Simulation summary

crystal, space group, theory, remark, result
HfZr2C2, P3m1, DFT-r2SCAN, -, volume per atom 15.6 Å³ per atom
AlSe2, P-3m1, r2SCAN+rVV10, doubtful: it includes the strain energy of another functional's geometry, E_form -0.62 eV atom⁻¹
Pt2GeSi, Pmc21, DFT-r2SCAN, -, E_form -0.57 eV atom⁻¹
NdCuSn3, I4mm, LDA+U, not the ground state; doubtful: the cell isn't fully relaxed, total magnetic moment per atom 0.80 Bohr magnetons per atom